* gaseous InMeF(dmp), name: (3-dimethylaminopropyl)fluoro(methyl)indium: binary-encounter-Bethe (BEB) theory on Hartree-Fock orbitals with an ωB97M-V threshold (remark: not checked against measurements) peak value of the total electron ionisation cross-section Q_ion 22.2 Å², electron energy at the ionization cross section maximum 82 eV